yttrium sulfide (R-3c) by r2SCAN+rVV10 => bulk modulus B 78 GPa
Ni5GeO8 (R-3m) by r2SCAN+U => magnetic moment 0.00 μB/atom
rhodium monoboride (F-43m) by a learned potential, harmonic, on a structure that the potential relaxed and DFT didn't => MLIP-predicted lowest ω_opt(Γ) (< 0 if imaginary) 587 cm^-1, maximum phonon frequency at Γ from a machine-learned interatomic potential (no NAC) 587 cm^-1, lowest phonon frequency at cell-doubling wavevectors from a machine-learning potential (negative if imaginary) 67 cm^-1, MLIP minimum phonon frequency ω_min (negative if imaginary, otherwise 0) 0 cm^-1, highest phonon wavenumber calculated with a machine-learning force field 671 cm^-1, mean phonon frequency ⟨ω⟩ (MLIP) 357 cm^-1
tetragonal chalcocite (copper(I) sulfide), temperature: 300 by DFT-r2SCAN => κL along the highest-κ direction at 300 K (r2SCAN, BTE) 1.21 W/(m K), Tr(κL)/3 of the isotopically pure material at 300 K (BTE, r2SCAN functional) 1.11 W/(m K), four-phonon contribution to the total scattering rate of heat-carrying phonons at 300 K (BTE, r2SCAN) 16.7 %, mean free path above which phonons carry half of the heat at 300 K (Boltzmann transport, r²SCAN) 12.5 nm, lattice thermal conductivity along the a axis at 300 K from the Boltzmann transport equation with r2SCAN 1.21 W/(m K), lattice contribution to the thermal conductivity along b at 300 K (Boltzmann transport, r2SCAN meta-GGA) 1.21 W/(m K) [expt.: Cu2S (phase not stated): thermal conductivity 0.00418 W/(cm K) (293.2 K)]
beryllium selenide (P6_3mc), (10-10) facet by r2SCAN+rVV10 => surface energy γ 0.82 J/m^2
MgSb2 (I4_122), temperature: 300, bands: hse06, carriers: electrons, doping: 19 by AMSET without the carriers' screening of phonons (r2SCAN's bands fitted to HSE06's, with spin-orbit coupling) => Seebeck coefficient calculated with AMSET at 300 K and an electron concentration of 10¹⁹ cm⁻³ -274 μV K⁻¹, peak n-type thermoelectric power factor S²σ at 300 K from AMSET 37.3 μW/(cm K²), (S²σ)_max along the best-performing axis (n-type, T = 300 K, AMSET) 44.1 μW/(cm K²), best-to-worst-axis S²σ ratio at 300 K from AMSET, at the electron concentration that maximizes the best-axis S²σ 1.9, peak dimensionless figure of merit for electron carriers at 300 K with an assumed phonon thermal conductivity κph 0.75
wurtzite silicon carbide, (21-30) facet by DFT-r2SCAN => surface energy γ 2.83 J/m^2 [expt.: SiC (hexagonal, P63mc): mean surface energy 3 J/m²]
Be5Ga2N2S5 (R3m) by DD-r2SCANH with spin-orbit coupling => computed band gap 2.47 eV
TlMnBr3 (Cmcm) by r2SCAN+U+rVV10 => G-modulus 14 GPa, elastic modulus (E) 37 GPa
CdGa26P26S (R3m) by r2SCANh => computed band gap 2.15 eV
TaW2Si6 (I4/mmm) by DFT-r2SCAN => formation energy -0.34 eV per atom
K2Pt2Ge (Immm) by phonons alone in r2SCAN, at 300 K => mean free path of conduction electrons at 300 K with the r2SCAN meta-GGA 6.6 nm